Compound & Space group & Theory & Magnetic moment [μ_B/atom] \\
\hline
Ca2CrMn2P2O2 & I4/mmm & r2SCAN meta-GGA & 0.00 \\
tetragonal NaCaAs & P4/nmm & r2SCAN meta-GGA & 0.00 \\